Relaxed structures from a DFT study of Si on As's site next to interstitial Li in GaAs (F-43m)

They can include metastable forms, forms that only their symmetry keeps from distorting, and reference structures, such as a clean host or a free molecule. Many lattices were held, and may come from another functional. Learned potentials proposed many of the starting structures, and made any amorphous part.

A supercell with the defect (31 As, 32 Ga, 1 Li and 1 Si atoms), relaxed in r2SCAN:
65
Lattice="0 0 -11.3358 11.3362 0 0 0 -11.3362 0" pbc="T T T"
Ga 5.658 -11.33 -11.331
Ga 5.697 -5.698 -11.302
Ga 11.33 -5.658 -11.332
As 1.403 -9.909 -9.914
As 7.084 -9.918 -9.918
As 4.241 -7.092 -9.911
As 9.918 -7.084 -9.918
As 1.419 -4.248 -9.919
As 7.089 -4.242 -9.91
As 4.248 -1.418 -9.919
As 9.908 -1.404 -9.914
Ga 2.829 -11.328 -8.516
Ga 8.498 -11.331 -8.498
Ga 5.668 -8.503 -8.502
Ga 11.331 -8.498 -8.498
Ga 2.822 -5.661 -8.509
Ga 8.502 -5.668 -8.502
Ga 5.661 -2.821 -8.508
Ga 11.328 -2.83 -8.516
As 4.24 -9.913 -7.088
As 9.92 -9.92 -7.081
As 1.418 -7.085 -7.088
As 7.087 -7.087 -7.085
As 4.259 -4.26 -7.097
As 9.912 -4.24 -7.088
As 1.405 -1.406 -7.096
As 7.085 -1.418 -7.088
Ga 5.697 -11.301 -5.697
Ga 11.332 -11.333 -5.656
Ga 2.823 -8.499 -5.667
Ga 8.503 -8.503 -5.666
Ga 5.669 -5.67 -5.672
Ga 11.302 -5.697 -5.697
Ga 2.832 -2.834 -5.717
Ga 8.498 -2.823 -5.668
As 1.429 -9.921 -4.251
As 4.262 -7.098 -4.257
As 1.388 -4.275 -4.272
As 7.097 -4.263 -4.258
As 4.274 -1.389 -4.273
As 9.919 -1.43 -4.251
As 7.096 -9.92 -4.238
As 9.919 -7.097 -4.238
Ga 0.003 -8.519 -2.829
Ga 5.67 -8.506 -2.826
Ga 2.841 -5.708 -2.835
Ga 8.506 -5.67 -2.826
Ga 0.004 -2.787 -2.781
Li 2.807 -2.807 -2.813
Ga 5.707 -2.842 -2.836
Ga 2.788 -0.004 -2.781
Ga 8.518 -0.004 -2.828
As 4.253 -9.916 -1.42
As 9.919 -9.92 -1.4
As 1.409 -7.091 -1.408
As 7.088 -7.088 -1.417
As 4.277 -4.277 -1.374
As 9.915 -4.253 -1.42
Si 1.376 -1.376 -1.389
As 7.089 -1.41 -1.408
Ga 2.831 -8.51 0.001
Ga 8.502 -8.501 -0.002
Ga 2.776 -2.775 -0.009
Ga 8.509 -2.832 0.001
Ga 0.012 -0.013 -0.002

A supercell with the defect (31 As, 32 Ga, 1 Li and 1 Si atoms), relaxed in HSE06:
65
Lattice="0 0 -11.3358 11.3362 0 0 0 -11.3362 0" pbc="T T T"
Ga -0.001 -5.664 -11.334
Ga 5.694 -5.693 -11.308
Ga 0.004 -0.004 -11.328
Ga 5.663 0.001 -11.335
As 1.408 -9.908 -9.91
As 7.086 -9.921 -9.92
As 4.244 -7.09 -9.913
As 9.921 -7.086 -9.919
As 1.421 -4.252 -9.919
As 7.09 -4.244 -9.912
As 4.252 -1.421 -9.919
As 9.907 -1.408 -9.911
Ga 2.835 -11.332 -8.514
Ga -0.001 -8.499 -8.497
Ga 5.671 -8.504 -8.504
Ga 2.826 -5.664 -8.507
Ga 8.505 -5.67 -8.504
Ga 5.664 -2.826 -8.506
Ga 11.333 -2.834 -8.515
Ga 8.499 0.001 -8.497
As 4.245 -9.915 -7.089
As 9.921 -9.921 -7.083
As 1.42 -7.085 -7.086
As 7.089 -7.089 -7.086
As 4.261 -4.261 -7.095
As 9.915 -4.243 -7.089
As 1.41 -1.41 -7.097
As 7.085 -1.42 -7.086
Ga 5.697 -11.305 -5.693
Ga 2.83 -8.501 -5.669
Ga 8.505 -8.506 -5.668
Ga 5.672 -5.673 -5.672
Ga 11.305 -5.697 -5.694
Ga 2.836 -2.836 -5.71
Ga 8.501 -2.828 -5.669
Ga 0 0 -5.661
As 1.429 -9.92 -4.258
As 4.263 -7.096 -4.258
As 1.388 -4.269 -4.268
As 7.096 -4.263 -4.259
As 4.268 -1.388 -4.269
As 9.92 -1.429 -4.256
As 7.096 -9.919 -4.239
As 9.919 -7.097 -4.24
Ga 2.784 -11.333 -2.779
Ga 0.004 -8.52 -2.832
Ga 5.67 -8.506 -2.827
Ga 2.84 -5.702 -2.837
Ga 8.504 -5.673 -2.829
Li 2.756 -2.757 -2.794
Ga 5.7 -2.842 -2.839
Ga 11.33 -2.787 -2.777
Ga 8.519 -0.005 -2.831
As 4.255 -9.916 -1.419
As 9.917 -9.918 -1.402
As 1.413 -7.093 -1.413
As 7.087 -7.088 -1.417
As 4.268 -4.269 -1.382
As 9.912 -4.26 -1.419
Si 1.366 -1.368 -1.378
As 7.089 -1.415 -1.415
Ga 2.834 -8.51 0.001
Ga 8.502 -8.501 -0.001
Ga 2.776 -2.775 -0.005
Ga 8.509 -2.834 0

A supercell with the defect (31 As, 32 Ga, 1 Li and 1 Si atoms), relaxed in PBEsol:
65
Lattice="0 0 -11.3358 11.3362 0 0 0 -11.3362 0" pbc="T T T"
Ga 5.659 -11.33 -11.33
Ga 5.699 -5.699 -11.3
Ga 11.33 -5.659 -11.33
As 1.404 -9.909 -9.916
As 7.085 -9.918 -9.917
As 4.24 -7.091 -9.91
As 9.918 -7.085 -9.917
As 1.42 -4.248 -9.921
As 7.089 -4.241 -9.91
As 4.248 -1.42 -9.92
As 9.908 -1.405 -9.916
Ga 2.831 -11.331 -8.515
Ga 8.5 -11.333 -8.498
Ga 5.669 -8.503 -8.502
Ga 11.333 -8.5 -8.498
Ga 2.822 -5.661 -8.507
Ga 8.502 -5.669 -8.502
Ga 5.66 -2.822 -8.506
Ga 11.33 -2.831 -8.516
As 4.238 -9.91 -7.089
As 9.92 -9.921 -7.081
As 1.419 -7.086 -7.088
As 7.086 -7.087 -7.084
As 4.259 -4.261 -7.095
As 9.91 -4.239 -7.089
As 1.405 -1.406 -7.096
As 7.086 -1.419 -7.088
Ga 5.702 -11.296 -5.702
Ga 11.334 -11.334 -5.655
Ga 2.825 -8.498 -5.664
Ga 8.504 -8.504 -5.667
Ga 5.67 -5.67 -5.668
Ga 11.296 -5.702 -5.702
Ga 2.833 -2.834 -5.713
Ga 8.498 -2.825 -5.665
As 4.262 -7.096 -4.254
As 1.382 -4.278 -4.278
As 7.096 -4.262 -4.254
As 4.277 -1.383 -4.278
As 9.922 -1.433 -4.25
As 1.432 -9.923 -4.25
As 7.098 -9.919 -4.237
As 9.918 -7.098 -4.237
Ga 0.006 -8.521 -2.829
Ga 5.67 -8.506 -2.825
Ga 2.838 -5.701 -2.834
Ga 8.506 -5.67 -2.825
Ga 0.008 -2.792 -2.782
Li 2.794 -2.794 -2.828
Ga 5.7 -2.839 -2.834
Ga 2.792 -0.009 -2.782
Ga 8.52 -0.006 -2.828
As 4.252 -9.917 -1.42
As 9.919 -9.92 -1.399
As 1.408 -7.089 -1.409
As 7.088 -7.089 -1.417
As 4.275 -4.276 -1.372
As 9.916 -4.253 -1.42
Si 1.373 -1.373 -1.387
As 7.088 -1.409 -1.408
Ga 2.832 -8.509 -0.001
Ga 8.502 -8.502 0
Ga 2.777 -2.776 -0.015
Ga 8.507 -2.832 0
Ga 0.01 -0.011 0.001

A supercell with the defect (31 As, 32 Ga, 1 Li and 1 Si atoms), relaxed in RPBE:
65
Lattice="0 0 -11.3358 11.3362 0 0 0 -11.3362 0" pbc="T T T"
Ga 5.659 -11.331 -11.33
Ga 5.699 -5.7 -11.299
Ga 11.33 -5.659 -11.33
As 1.404 -9.91 -9.917
As 7.085 -9.918 -9.917
As 4.239 -7.091 -9.91
As 9.918 -7.085 -9.917
As 1.421 -4.248 -9.921
As 7.09 -4.241 -9.909
As 4.247 -1.421 -9.921
As 9.909 -1.405 -9.917
Ga 2.83 -11.33 -8.516
Ga 8.5 -11.333 -8.499
Ga 5.669 -8.502 -8.502
Ga 11.333 -8.501 -8.499
Ga 2.823 -5.66 -8.506
Ga 8.502 -5.669 -8.502
Ga 5.659 -2.823 -8.506
Ga 11.33 -2.83 -8.516
As 4.238 -9.91 -7.09
As 9.921 -9.921 -7.08
As 1.419 -7.086 -7.088
As 7.086 -7.087 -7.083
As 4.26 -4.261 -7.093
As 9.91 -4.238 -7.09
As 1.405 -1.406 -7.095
As 7.086 -1.42 -7.088
Ga 5.702 -11.294 -5.703
Ga 11.334 -11.334 -5.654
Ga 2.825 -8.498 -5.663
Ga 8.503 -8.503 -5.667
Ga 5.67 -5.67 -5.667
Ga 11.294 -5.703 -5.703
Ga 2.833 -2.833 -5.711
Ga 8.497 -2.825 -5.664
As 4.261 -7.095 -4.253
As 1.381 -4.277 -4.277
As 7.095 -4.262 -4.253
As 4.276 -1.381 -4.277
As 1.433 -9.925 -4.249
As 7.098 -9.919 -4.236
As 9.919 -7.099 -4.236
As 9.923 -1.433 -4.25
Ga 0.006 -8.521 -2.829
Ga 5.669 -8.507 -2.826
Ga 2.838 -5.698 -2.834
Ga 8.507 -5.669 -2.826
Ga 0.011 -2.789 -2.779
Li 2.796 -2.796 -2.825
Ga 5.698 -2.838 -2.834
Ga 2.789 -0.011 -2.779
Ga 8.521 -0.006 -2.829
As 4.252 -9.918 -1.42
As 9.92 -9.921 -1.399
As 1.408 -7.088 -1.409
As 7.089 -7.089 -1.417
As 4.274 -4.274 -1.37
As 9.917 -4.253 -1.42
Si 1.375 -1.376 -1.39
As 7.088 -1.409 -1.409
Ga 2.831 -8.509 -0.002
Ga 8.502 -8.502 0
Ga 2.773 -2.773 -0.017
Ga 8.507 -2.832 -0.001
Ga 0.014 -0.015 -0.005
